Calculated properties

Within r²SCAN, Ta3ReSb12O32 (space group P1, #1) (remark: the magnetic order is undecided) is found to have a largest site-resolved magnetic moment of 0.84 μB and a spontaneous magnetization of 0.04 T.
Within r²SCAN, Ru3B2 (space group P-62m, #189) is found to have a computed bandgap of 0.00 eV.
Se2O5 (space group P2_1/c, #14) was studied in r²SCAN+rVV10, where its computed bandgap equals 3.65 eV.
Within r²SCAN, Zr3Nb2MnGe3 (space group Immm, #71) is found to have a ΔEf of -0.71 eV/atom.
VO (space group Pmmn, #59) was studied in HSE06, where its largest site-resolved magnetic moment equals 2.16 μB, its spontaneous magnetization equals 0.00 T and its energy change from FM to the most stable non-FM ordering equals -357 meV per magnetic atom.
Within r²SCAN+rVV10, LaTeF (space group P63/mmc) is found to have an atomic volume of 24.0 Å³ per atom.
ZnGa2GeAsP3 (space group Cm, #8) was studied in r²SCAN, where its atomic volume equals 20.7 Å³ per atom.
K2HfGeO5 (space group Cmcm, #63) was studied in DD-RSH-CAM with spin-orbit coupling, where its offset of the lowest direct gap above the band gap calculated with DD-RSH-CAM equals 0.11 eV.